Simulation summary

- monoclinic Cl1 Cu1 Se2 (No. 14): HSE06 + SOC n_i at 900 K 3.3e+16 cm^-3